DFT results

[r2SCAN+U+rVV10] 2H-BaNiO₃: effective hole mass mh* along the direction of smallest mass = 2.78 m_e, hole effective mass in the heaviest direction = 4.45 m_e, energy separation between the VBM and the opposite-spin valence band edge = 0.00 eV, energy separation between the highest and second-highest valence bands at the VBM k-point = 0.00 eV
[r2SCAN+rVV10] AlAsSZn [R3m]: effective hole mass mh* along the direction of smallest mass = 0.38 m_e, hole effective mass in the heaviest direction = 2.39 m_e, energy separation between the VBM and the opposite-spin valence band edge = 0.00 eV, energy separation between the highest and second-highest valence bands at the VBM k-point = 0.00 eV
[r2SCAN+rVV10] 2H-CSi [P6₃mc]: effective hole mass mh* along the direction of smallest mass = 1.12 m_e, hole effective mass in the heaviest direction = 1.43 m_e, energy separation between the VBM and the opposite-spin valence band edge = 0.00 eV, energy separation between the highest and second-highest valence bands at the VBM k-point = 0.00 eV; vs experiment: CSi (6H, P63mc): hole mass 1 m_e (p-type, Hall measurements)
[r2SCAN+rVV10] ordered Mg₀.₅Zn₀.₅Se [P4̄m2]: effective hole mass mh* along the direction of smallest mass = 0.90 m_e, hole effective mass in the heaviest direction = 1.02 m_e, energy separation between the VBM and the opposite-spin valence band edge = 0.00 eV, energy separation between the highest and second-highest valence bands at the VBM k-point = 0.00 eV
[r2SCAN+U+rVV10] La2MgNiO6 [R-3]: effective hole mass mh* along the direction of smallest mass = 1.81 m_e, hole effective mass in the heaviest direction = 3.70 m_e, energy separation between the VBM and the opposite-spin valence band edge = 0.00 eV, energy separation between the highest and second-highest valence bands at the VBM k-point = 0.16 eV
[r2SCAN+rVV10] Mg2ZnS3 [Cc]: effective hole mass mh* along the direction of smallest mass = 0.99 m_e, hole effective mass in the heaviest direction = 1.57 m_e, energy separation between the VBM and the opposite-spin valence band edge = 0.00 eV, energy separation between the highest and second-highest valence bands at the VBM k-point = 0.01 eV
[r2SCAN+rVV10] ordered Mg₀.₅Hg₀.₅Se [P4̄m2]: effective hole mass mh* along the direction of smallest mass = 0.77 m_e, hole effective mass in the heaviest direction = 1.08 m_e, energy separation between the VBM and the opposite-spin valence band edge = 0.00 eV, energy separation between the highest and second-highest valence bands at the VBM k-point = 0.00 eV
[r2SCAN+rVV10] zinc blende MgSe: effective hole mass mh* along the direction of smallest mass = 1.29 m_e, hole effective mass in the heaviest direction = 1.29 m_e, energy separation between the VBM and the opposite-spin valence band edge = 0.00 eV, energy separation between the highest and second-highest valence bands at the VBM k-point = 0.00 eV